First-principles data

compound & symmetry & system & method & Bader charge of the Li atom (defect charge +1) [e] \\
\hline
ordered AlSb0.125As0.875 & #216 & point defect Li(i), an ordered alloy & r2SCAN & 0.86 \\